Calculated properties

HSE06 hybrid DFT run on sinoite (disilicon dinitride oxide), boron–phosphorus defect pair (B_Si–P_Si), charge-state-specific ground-state geometry (remark: the supercell may bias an open shell's anisotropy; a charge isn't stable at this strain; not checked against measurements) finished: change in formation energy at +2% biaxial strain in the (001) plane (charge +1, Fermi level at the valence band top) = 555 meV
HSE06 hybrid DFT run on low quartz (silica), germanium–oxygen defect pair (Ge_Si–O_i), charge-state-specific ground-state geometry (remark: the supercell may bias an open shell's anisotropy; it may have changed its form; not checked against measurements) finished: change in formation energy at +2% biaxial strain in the (001) plane (charge -1, Fermi level at the valence band top) = -319 meV
HSE06 hybrid DFT run on HfZrO4 (Pc), Ga on Hf's site next to W on Hf's site, an ordered alloy, in its lowest form at each charge (remark: it may have changed its form; not checked against measurements) finished: change in formation energy at +2% biaxial strain in the (001) plane (charge +1, Fermi level at the valence band top) = -154 meV